DFT results

rhombohedral Ge1 Mg2 O6 Ti1 (space group R3, no. 146)
functional: HSE06+BSE
binding energy of the lowest Q = 0 exciton: 0.901 eV
energy of the first bright exciton: 4.154 eV
n(589 nm) with excitonic effects: 2.099

tetragonal Lu2 O6 W1 (space group I-42m, no. 121)
functional: HSE06+BSE
remark: doubtful
binding energy of the lowest Q = 0 exciton: 1.478 eV
energy of the first bright exciton: 4.715 eV
n(589 nm) with excitonic effects: 2.013